First-principles data

Calculations on P_Si (site 1 of 4) in CSi4 (space group #12) (6.25% P) with PBE yield a lattice parameter along the a axis of 7.267 angstrom, a length of lattice vector b of 2.559 angstrom, a c-axis lattice parameter of 16.29 angstrom, a mean dopant–nearest-neighbour distance of 1.847 angstrom and a volume change per atom of 5.839 %. Calculations on W_Mo in NbMoN2 (space group #164) (1 in 8) with PBEsol yield a lattice parameter along the a axis of 2.931 angstrom, a c-axis lattice parameter of 10.93 angstrom, an average distance from the impurity site to the 6 nearest atoms of 2.127 angstrom and a volume change per atom of 0.159 %. Calculations on TiSiGe (space group #13) with PBEsol yield a lattice parameter along the a axis of 6.007 angstrom, a length of lattice vector b of 4.873 angstrom, a c-axis lattice parameter of 6.001 angstrom, a crystal density of 5.621 g/cc, a mean distance to the closest neighbouring atom of 2.545 angstrom and a β (conventional cell) of 91.73 degrees. Calculations on TiCrC2 (space group #166) with PBEsol yield a lattice parameter along the a axis of 2.930 angstrom and a c-axis lattice parameter of 14.43 angstrom. Calculations on InAlP2 (space group Cm) with PBEsol yield a lattice parameter along the a axis of 14.85 angstrom, a length of lattice vector b of 4.000 angstrom, a c-axis lattice parameter of 6.921 angstrom, a crystal density of 3.719 g/cc, a mean distance to the closest neighbouring atom of 2.411 angstrom and a β (conventional cell) of 117.7 degrees. With PBEsol, we obtain for N_O (site 2 of 8) in HfTi3O8 (space group #8) (12.5% N) a lattice parameter along the a axis of 12.72 angstrom, a length of lattice vector b of 3.838 angstrom, a c-axis lattice parameter of 8.827 angstrom, an average distance from the impurity site to the 2 nearest atoms of 1.924 angstrom and a volume change per atom of 1.544 %. With PBEsol, we obtain for Pt5TlSi (space group #123) (under +2.25% of biaxial strain in the (001) plane (on the ordered crystal's own axes)) a lattice parameter along the a axis of 4.048 angstrom and a c-axis lattice parameter of 6.957 angstrom. With LDA, we obtain for BaPbTi2O6 (space group #107) a lattice parameter along the a axis of 5.520 angstrom, a c-axis lattice parameter of 7.978 angstrom, a crystal density of 7.328 g/cc, a mean distance to the closest neighbouring atom of 2.043 angstrom and a mean nearest-neighbour (NN) distance of titanium for a coordination number of 6 of 1.971 angstrom. Calculations on N substituting for C (next to 4 Si) in TaSi2C2Sn (space group Imm2) (10% N) with PBEsol yield a lattice parameter along the a axis of 2.991 angstrom, a length of lattice vector b of 3.046 angstrom, a c-axis lattice parameter of 18.95 angstrom, an average distance from the impurity site to the 4 nearest atoms of 1.889 angstrom and a volume change per atom of -0.742 %. With r2SCAN, we obtain for In2Al4P3As3 (space group #8) a lattice parameter along the a axis of 13.37 angstrom, a length of lattice vector b of 4.042 angstrom, a c-axis lattice parameter of 11.45 angstrom and a β (conventional cell) of 115.3 degrees. Calculations on Cu_Mg (site 1 of 4) in Mg4GeSiO8 (space group #46) (1 in 8) with PBE yield a lattice parameter along the a axis of 5.793 angstrom, a length of lattice vector b of 8.559 angstrom, a c-axis lattice parameter of 11.65 angstrom, an average distance from the impurity site to the 6 nearest atoms of 2.123 angstrom and a volume change per atom of 0.651 %. With LDA, we obtain for CuAu-ordered GaAlAs2 a lattice parameter along the a axis of 3.973 angstrom and a c-axis lattice parameter of 5.614 angstrom. Calculations on BiSbTe3 (space group #160) with PBE+D3(BJ) yield a lattice parameter along the a axis of 4.328 angstrom and a c-axis lattice parameter of 30.08 angstrom. Calculations on Ni3Sn3Bi (space group #8) with r2SCAN yield a lattice parameter along the a axis of 12.37 angstrom, a length of lattice vector b of 4.099 angstrom, a c-axis lattice parameter of 5.278 angstrom and a β (conventional cell) of 104.0 degrees. With PBEsol, we obtain for Sn substituting for Al in Co4Ti3Al (space group Im-3m) (1 in 4) a lattice parameter along the a axis of 5.849 angstrom, an average distance from the impurity site to the 8 nearest atoms of 2.595 angstrom and a volume change per atom of 1.664 %. With PBEsol, we obtain for Ba3CdF8 (space group #6) a lattice parameter along the a axis of 6.613 angstrom, a length of lattice vector b of 3.978 angstrom and a c-axis lattice parameter of 7.528 angstrom.